DFT results

1. Mg6Pd2Zn (space group P-3m1): r2SCAN meta-GGA optical reflectivity R at 450 nm 72 %, optical reflectivity R at 550 nm 74 %, optical reflectivity R at 633 nm 73 %, optical reflectivity R at 650 nm 72 %
2. CsSrMnBr5 (space group C2/c): r2SCAN + SOC magnetocrystalline anisotropy constant 0.028 MJ/m³, magnetocrystalline anisotropy (MCA) 0.055 meV per magnetic atom, total spin magnetisation (μ₀M_spin) 0.19 T
3. LiBaPt2Sn2 (space group P-3m1): r2SCAN meta-GGA bandwidth of hyperbolic dispersion 0.59 eV, average imaginary part of the interband relative permittivity (800–2500 nm) 14
4. SrCu6Si2 (space group P4/mmm): r2SCAN meta-GGA real relative permittivity (n² − k²) at 633 nm -8.0, imaginary dielectric function ε2(633 nm) 14
5. TlAcS2 (space group R-3m): r2SCAN+rVV10 shifted to the HSE06 gap refractive index at 589 nm (E ⊥ c) 2.65, refractive index along the c axis at 589 nm 2.63
6. FeTi3Sn2(PO4)6 (space group P1): r2SCAN+U conduction-band density-of-states effective mass 23 m0, effective DOS Nc (T = 300 K) 2.7e+21 cm⁻³, spacing of the two lowest conduction bands in the spin channel of the CBM 0.00 eV, opposite-spin CB edge relative to the overall CB minimum 0.02 eV, effective hole mass for density of states calculations 12 m0, effective DOS Nv (T = 300 K) 1e+21 cm⁻³
7. ZrNiAuAl (space group P-6m2): r2SCAN meta-GGA 4d-projected electron count per Zr site in the occupied bands 3.1, EF-referenced center of mass of the occupied Zr 4d partial DOS -2.69 eV, 3d-projected electron count per Ni site in the occupied bands 8.9, EF-referenced center of mass of the occupied Ni 3d partial DOS -2.07 eV, 5d-projected electron count per Au site in the occupied bands 9.5, EF-referenced center of mass of the occupied Au 5d partial DOS -6.03 eV
8. Th4AmO10 (space group I4/mmm): r2SCAN meta-GGA density of states at the Fermi level with spin-orbit coupling 0.14 per eV per atom
9. SrPt2S4 (space group P2_1/m): r2SCAN meta-GGA energy above the ground-state hull 80 meV/atom, cohesive energy (E_coh) 4.54 eV/atom, mass per unit volume 6.67 g/cm3, spin-orbit-corrected formation energy per atom -0.954 eV/atom
10. SrMg2CoGa (space group P4/mmm): r2SCAN meta-GGA interband part of Im ε(ω) at a photon energy of 3 eV 16, interband part of Im ε(ω) at a photon energy of 5 eV 5.1
11. NaLi2AgS2 (space group Ibam): r2SCAN meta-GGA 4d-projected electron count per Ag site in the occupied bands 9.8, occupied Ag 4d band center relative to the valence band maximum -3.43 eV, 3p-projected electron count per S site in the occupied bands 5.3, occupied S 3p band center relative to the valence band maximum -1.74 eV
12. Pd3Au (space group Imm2): r2SCAN meta-GGA absorption cross section per particle volume (C_abs/V) for a small sphere immersed in water, 400 to 700 nm 18 μm²/μm³, absorption cross section per particle volume (C_abs/V) for a small sphere immersed in water, 700 to 1350 nm 4.3 μm²/μm³
13. RbCoIrS3 (space group P2_1/m): r2SCAN meta-GGA 3p-projected electron count per S site in the occupied bands 4.7, occupied S 3p band center relative to the valence band maximum -3.96 eV
14. YO (space group R-3m): r2SCAN meta-GGA mean atoms-in-molecules (AIM) basin volume for Y 20.1 Å^3, mean atoms-in-molecules (AIM) basin volume for O 16.0 Å^3
15. Ni4Rh3 (space group I4/mmm): r2SCAN meta-GGA optical reflectivity R at 450 nm 72 %, optical reflectivity R at 550 nm 70 %, optical reflectivity R at 633 nm 74 %, optical reflectivity R at 650 nm 75 %
16. Mg2Ag2In (space group C2/c): r2SCAN meta-GGA intraband plasma frequency 6.32 eV, rms Fermi velocity ⟨v_F²⟩^(1/2) 10.8 ×10⁵ m/s, product of electrical resistivity ρ and carrier mean free path λ 13.8 ×10⁻¹⁶ Ω m², lowest plasma frequency ωp 5.83 eV, ħω_p (max) 6.71 eV, product of resistivity and electron mean free path along the most favourable axis 12.5 ×10⁻¹⁶ Ω m²